formula; symmetry; case; theory; electronic density of states near the Fermi level (within about 0.4 eV) [states/eV per atom]
orthorhombic Mg14ZnGa; Amm2; -; revTPSS; 0.372
orthorhombic Ti3ReS8; Pmm2; -; GGA-PBE; 0.368
monoclinic Nb6C5; C2/m; -2.4% uniaxial strain along [100]; revPBE; 0.354
orthorhombic Sn2WMoS8; Pmm2; -3% biaxial strain in the (100) plane; r2SCAN+rVV10; 0.303